With r2SCAN meta-GGA, we obtain for AgBi(SO4)2 (R-3) a field gradient Vzz (S) of -3.45 ×10²¹ V/m², a field gradient's asymmetry (S) of 0.00, a quadrupole coupling size (S) of 5.79 MHz and a highest NQR line (S) of 2.89 MHz.
With r2SCAN+U+rVV10, we obtain for KAgMnBr<sub>6</sub> (P312) a field gradient Vzz (Mn) of 0.056 ×10²¹ V/m², a field gradient's asymmetry (Mn) of 0.00, a quadrupole coupling size (Mn) of 0.446 MHz, a highest NQR line (Mn) of 0.134 MHz, a field gradient Vzz (Br) of 29.5 ×10²¹ V/m² and a field gradient's asymmetry (Br) of 0.74.
Calculations on MgHfZnIn (Pmmm) with r2SCAN meta-GGA yield a field gradient Vzz (In) of 14.9 ×10²¹ V/m², a field gradient's asymmetry (In) of 0.45, a quadrupole coupling size (In) of 278 MHz and a highest NQR line (In) of 45.6 MHz.
Calculations on BaPdSi (P213) with r2SCAN meta-GGA yield a field gradient Vzz (Ba) of -6.22 ×10²¹ V/m², a field gradient's asymmetry (Ba) of 0.00, a quadrupole coupling size (Ba) of 35.5 MHz, a highest NQR line (Ba) of 17.7 MHz, a field gradient Vzz (Si) of 3.37 ×10²¹ V/m² and a field gradient's asymmetry (Si) of 0.00.
With r2SCAN meta-GGA, we obtain for CaPd<sub>4</sub>Zn<sub>8</sub> (I4/mmm) a field gradient Vzz (Ca) of 1.86 ×10²¹ V/m², a field gradient's asymmetry (Ca) of 0.00, a quadrupole coupling size (Ca) of 1.84 MHz, a highest NQR line (Ca) of 0.394 MHz, a field gradient Vzz (Pd) of -7.35 ×10²¹ V/m² and a field gradient's asymmetry (Pd) of 0.06.
Calculations on K2CrI4 (I4/mmm) with r2SCAN+U+rVV10 yield a field gradient Vzz (K) of -0.48 ×10²¹ V/m², a field gradient's asymmetry (K) of 0.00, a quadrupole coupling size (K) of 0.704 MHz, a highest NQR line (K) of 0.352 MHz, a field gradient Vzz (Cr) of 2.22 ×10²¹ V/m² and a field gradient's asymmetry (Cr) of 0.00.
Calculations on PaOBrCl (R3m) with r2SCAN+rVV10 yield a field gradient Vzz (O) of -2.06 ×10²¹ V/m², a field gradient's asymmetry (O) of 0.00, a quadrupole coupling size (O) of 1.27 MHz, a highest NQR line (O) of 0.382 MHz, a field gradient Vzz (Br) of 6.42 ×10²¹ V/m² and a field gradient's asymmetry (Br) of 0.00.
With r2SCAN meta-GGA, we obtain for Ca2LaVN4 (Pmn21) a field gradient Vzz (Ca) of -2.43 ×10²¹ V/m², a field gradient's asymmetry (Ca) of 0.76, a quadrupole coupling size (Ca) of 2.39 MHz, a highest NQR line (Ca) of 0.481 MHz, a field gradient Vzz (La) of 2.85 ×10²¹ V/m² and a field gradient's asymmetry (La) of 0.76.